formula; symmetry; system; method; result
PtPdSe₂O₆; P-1, triclinic; uniaxially strained by -2% along [001]; r2SCAN+rVV10; distance from Pd to its farthest first-shell neighbor 2.022 Å
In4Pd6SnPb; C2/m; +1% biaxial strain in the (100) plane; r²SCAN; "distance from Pd to its farthest first-shell neighbor 3.614 Å; relative change in the (100) interplanar spacing -1.062 %"
AlPd₂Pt; Fmmm, orthorhombic; uniaxially strained by -1% along [100]; r²SCAN; "distance from Pd to its farthest first-shell neighbor 3.110 Å; mean transverse strain ε_trans 0.444 %"
PdNb₅TiTa; Immm, orthorhombic; uniaxially strained by -2.4% along [100]; r²SCAN; "distance from Pd to its farthest first-shell neighbor 2.821 Å; mean transverse strain ε_trans 1.018 %"
Zn₄Pd₃CuBa₂; C222, orthorhombic; uniaxially strained by +1% along [100]; r²SCAN; "distance from Pd to its farthest first-shell neighbor 2.578 Å; mean transverse strain ε_trans -0.374 %"
PdCs₂F₃Br; Amm2, orthorhombic; biaxial ε_∥ = -0.75%, (001) plane; HSE06; "distance from Pd to its farthest first-shell neighbor 2.015 Å; relative change in the (001) interplanar spacing 0.945 %"
C6H12N2PdS4; P-1; at 1.5 GPa; HSE06+D3; "distance from Pd to its farthest first-shell neighbor 2.326 Å; relative change in volume ΔV/V_0 -9.769 %"
Pd₅SrGe₂; Immm, orthorhombic; pressurized to 6 GPa; r²SCAN; "distance from Pd to its farthest first-shell neighbor 2.939 Å; relative change in volume ΔV/V_0 -4.625 %"
Ni₂Pd₆Fe; Fmmm, orthorhombic; biaxial ε_∥ = +1.2%, (001) plane; PBEsol; "distance from Pd to its farthest first-shell neighbor 2.824 Å; relative change in the (001) interplanar spacing -1.451 %"
Pd₃Mg; Pmmn, orthorhombic; -; r²SCAN; distance from Pd to its farthest first-shell neighbor 2.837 Å
Fe2PtPd4Ni5; Pm; +1.5% biaxial strain in the (001) plane; PBEsol; "distance from Pd to its farthest first-shell neighbor 2.774 Å; relative change in the (001) interplanar spacing -1.332 %"
PdCoFe₂; Cmmm, orthorhombic; biaxial ε_∥ = +1.5%, (001) plane; PBEsol; "distance from Pd to its farthest first-shell neighbor 3.216 Å; relative change in the (001) interplanar spacing -1.290 %"
C₆H₁₆I₂N₂Pd; C2/c, monoclinic; pressurized to 2 GPa; r2SCAN+rVV10; "distance from Pd to its farthest first-shell neighbor 2.117 Å; relative change in volume ΔV/V_0 -9.955 %"
Pd₃Cu₅Co; Imm2, orthorhombic; pressurized to 10 GPa; PBEsol; "distance from Pd to its farthest first-shell neighbor 2.645 Å; relative change in volume ΔV/V_0 -4.787 %"
K4NiPdS4; C2/m; -3.6% biaxial strain in the (001) plane; HSE06; "distance from Pd to its farthest first-shell neighbor 2.365 Å; relative change in the (001) interplanar spacing 2.587 %"
PdNiGe2; P21/m; -3.6% uniaxial strain along [001]; r²SCAN; "distance from Pd to its farthest first-shell neighbor 2.902 Å; mean transverse strain ε_trans 1.337 %"
Pd₂Nb; Immm, orthorhombic; uniaxially strained by +3% along [100]; r²SCAN; "distance from Pd to its farthest first-shell neighbor 2.916 Å; mean transverse strain ε_trans -1.005 %"
SnCu₂Pd₂; C2/m, monoclinic; biaxial ε_∥ = +1%, (001) plane; r²SCAN; "distance from Pd to its farthest first-shell neighbor 2.906 Å; relative change in the (001) interplanar spacing -1.790 %"
Fe3Co4Pd; Pm; +0.75% biaxial strain in the (001) plane; PBEsol; "distance from Pd to its farthest first-shell neighbor 3.006 Å; relative change in the (001) interplanar spacing -1.145 %"
In₂Au₃Pd₃; Pmmm, orthorhombic; uniaxially strained by -1% along [001]; r²SCAN; "distance from Pd to its farthest first-shell neighbor 2.934 Å; mean transverse strain ε_trans 0.438 %"
Pd₂CeCaAs₂; Pmma, orthorhombic; uniaxially strained by -0.8% along [001]; PBEsol; "distance from Pd to its farthest first-shell neighbor 2.489 Å; mean transverse strain ε_trans 0.331 %"
Mn2CoPt2Pd3; Amm2; at 10 GPa; PBEsol; "distance from Pd to its farthest first-shell neighbor 2.728 Å; relative change in volume ΔV/V_0 -4.654 %"
Sn₄CuPd₂Ni; C2/m, monoclinic; uniaxially strained by +2.4% along [001]; r²SCAN; "distance from Pd to its farthest first-shell neighbor 2.761 Å; mean transverse strain ε_trans -0.944 %"